{"formula": "PbMn2O6", "sg": "P-31m", "case": "(11-20) surface, 4.9 Å film", "xc": "DFT-LDA", "remark": "not the ground state", "net magnetic moment μ [μ_B/atom]": 0.4}
{"formula": "Rb2MgClBr3", "sg": "Immm", "case": "(100) surface, 5.0 Å film", "xc": "HSE06 hybrid DFT", "calculated E_gap [eV]": 4.9}
{"formula": "Sn6Sb2TeSe3", "sg": "P-1, #2", "case": "neutral tin monovacancy (next to 3 Sb and 3 Se), calculated in a cell of 36 atoms", "xc": "r2SCAN meta-GGA", "remark": "doubtful: the cells may differ in a second way, such as a distortion that only some of them made, so their differences needn't come from the stated change", "mean density of states in a window of roughly ±0.4 eV centred on EF [states/eV per atom]": 0.409}
{"formula": "Pd5Mg2P2", "sg": "P4/mmm, #123", "case": "silver atom occupying a palladium lattice site (14-fold site), 1 out of 20", "xc": "MACE-MPA-0 (machine-learned potential)", "ΔE_sub [eV]": 0.7}
{"formula": "orthorhombic MnGdO3(001)", "case": "10.6 Å slab", "xc": "DFT (PBEsol)", "remark": "not the ground state", "net magnetic moment μ [μ_B/atom]": 2.2}
{"formula": "Y2SrS3(11-20)", "sg": "P-3m1, #164", "case": "7.9 Å slab", "xc": "HSE06 hybrid DFT", "calculated E_gap [eV]": 0.0}
{"formula": "NiPt5", "sg": "Cmmm, #65", "xc": "PBEsol+SOC", "net magnetic moment μ [μ_B/atom]": 0.2}
{"formula": "Al2Se5", "sg": "C2/m, #12", "case": "ultrathin sheet, number of layers: 2", "xc": "HSE06+D3", "ionization energy [eV]": 6.0}